Simulation summary

We ran PBE on hexagonal iron germanide(10-10) (14.3 Å thick layer) and found that its D(E) averaged from about 0.2 eV below to about 0.2 eV above EF is 0.689 states/eV per atom, its spin polarization ratio near the Fermi energy is -36.89 % and its maximum spin magnetic moment on a single atom is 2.123 μB.
We ran vdW-DF-C09 on nickel monoaluminide in C2/m, #12 and found that its D(E) averaged from about 0.2 eV below to about 0.2 eV above EF is 0.518 states/eV per atom.
When Co2ZrSi2 in I4/mmm, #139 is calculated with LDA, the D(E) averaged from about 0.2 eV below to about 0.2 eV above EF is 0.522 states/eV per atom.
We ran PBEsol on beta1-NiZn(110) in P4/mmm, #123 (5.7 Å thick layer) and found that its D(E) averaged from about 0.2 eV below to about 0.2 eV above EF is 0.428 states/eV per atom.
When rutile-type tungsten dioxide(001) (5.4 Å thick layer) is calculated with PBE, the D(E) averaged from about 0.2 eV below to about 0.2 eV above EF is 0.189 states/eV per atom.
When PdNiSi(10-10) in P-62m, #189 (5.3 Å thick layer) is calculated with r²SCAN, the D(E) averaged from about 0.2 eV below to about 0.2 eV above EF is 0.384 states/eV per atom.
When fcc silver is calculated with PBEsol (remark: doubtful), the D(E) averaged from about 0.2 eV below to about 0.2 eV above EF is 0.277 states/eV per atom.
We ran rev-vdW-DF2 on the (110) surface of rock-salt TiN in Fm-3m (7.4 Å film) and found that its D(E) averaged from about 0.2 eV below to about 0.2 eV above EF is 0.535 states/eV per atom.
We ran PBE on Li2MnCoAs2(001) in P-4m2, #115 (12.4 Å thick layer) (remark: doubtful) and found that its D(E) averaged from about 0.2 eV below to about 0.2 eV above EF is 0.552 states/eV per atom, its spin polarization ratio near the Fermi energy is -3.65 % and its maximum spin magnetic moment on a single atom is 2.468 μB.
When TiNiSi2(100) in Pmmn, #59 (7.7 Å thick layer) is calculated with LDA, the D(E) averaged from about 0.2 eV below to about 0.2 eV above EF is 0.551 states/eV per atom.
We ran LDA on Mo3CrN4 in P-3m1, #164 (remark: doubtful) and found that its D(E) averaged from about 0.2 eV below to about 0.2 eV above EF is 0.511 states/eV per atom.
We ran PBE on HfZrSi2 in P21/m, #11 and found that its D(E) averaged from about 0.2 eV below to about 0.2 eV above EF is 0.244 states/eV per atom.
We ran PBE on CeCuBi in F-43m, #216 (remark: doubtful) and found that its D(E) averaged from about 0.2 eV below to about 0.2 eV above EF is 2.830 states/eV per atom and its spin polarization ratio near the Fermi energy is 67.57 %.
We ran PBEsol on W3Mo in P21/m, #11 and found that its D(E) averaged from about 0.2 eV below to about 0.2 eV above EF is 0.492 states/eV per atom.
When a film with its surfaces parallel to the (111) planes of tantalum (ca. 10 Å thick, outermost tantalum exchanged for niobium) is calculated with PBEsol, the D(E) averaged from about 0.2 eV below to about 0.2 eV above EF is 1.217 states/eV per atom.
We ran PBE on PdNiSi2 in Pmc21 and found that its D(E) averaged from about 0.2 eV below to about 0.2 eV above EF is 0.276 states/eV per atom.
We ran vdW-DF-cx on the (001) surface of B20 NiSi in P213 (6.8 Å film) and found that its D(E) averaged from about 0.2 eV below to about 0.2 eV above EF is 0.391 states/eV per atom.
When TiTaSi2(100) in Immm, #71 (7.1 Å thick layer) is calculated with WC (remark: doubtful), the D(E) averaged from about 0.2 eV below to about 0.2 eV above EF is 0.688 states/eV per atom.
We ran PBEsol on a film with its surfaces parallel to the (110) planes of MnCoPtNi (thickness ≈ 8 Å, indices referred to the ordered cell, W substituted for the outermost Mn) and found that its D(E) averaged from about 0.2 eV below to about 0.2 eV above EF is 1.167 states/eV per atom, its spin polarization ratio near the Fermi energy is -29.84 % and its maximum spin magnetic moment on a single atom is 2.607 μB.
When a film with its surfaces parallel to the (100) planes of TaNb (thickness ≈ 10 Å, indexed as {100} in the underlying cubic cell) is calculated with PBEsol, the D(E) averaged from about 0.2 eV below to about 0.2 eV above EF is 0.901 states/eV per atom.
When the (110) surface of rock-salt CrN in Fm-3m (8.6 Å film) is calculated with PBEsol (remark: not the ground state; doubtful: the cells may be in different spin or electronic states, so their differences needn't come from the stated change), the D(E) averaged from about 0.2 eV below to about 0.2 eV above EF is 0.901 states/eV per atom, the spin polarization ratio near the Fermi energy is 9.90 % and the maximum spin magnetic moment on a single atom is 1.679 μB.
We ran PBE on the (110) surface of WMoSi4 in P4/mmm (6.8 Å film) and found that its D(E) averaged from about 0.2 eV below to about 0.2 eV above EF is 0.645 states/eV per atom.
When HfWCN(11-20) in P3m1, #156 (4.5 Å thick layer) is calculated with PBEsol, the D(E) averaged from about 0.2 eV below to about 0.2 eV above EF is 0.802 states/eV per atom.
We ran PBE on FeCoNi(100) in Imm2, #44 (4.9 Å thick layer) and found that its D(E) averaged from about 0.2 eV below to about 0.2 eV above EF is 1.237 states/eV per atom, its spin polarization ratio near the Fermi energy is -72.22 % and its maximum spin magnetic moment on a single atom is 2.947 μB.